DFT results

| compound | symmetry | case | method | remark | result |
|---|---|---|---|---|---|
| Ir4NiSi2 | R-3m | +4.5% biaxial strain in the (0001) plane, other dimensions held | DFT-r2SCAN | without LO-TO splitting | highest zone-center phonon 350 cm⁻¹ |
| α-PtTi | - | +3% uniaxial strain along [001] | DFT-r2SCAN | without LO-TO splitting | highest zone-center phonon 258 cm⁻¹ |
| Ru2LaGeP | I4mm | - | MS-PBEl | - | volume 18 Å³ per atom |
| Au4MnHf | P4/mmm | at 8 GPa | HSE12s | - | magnetic moment 0.7 μB per atom |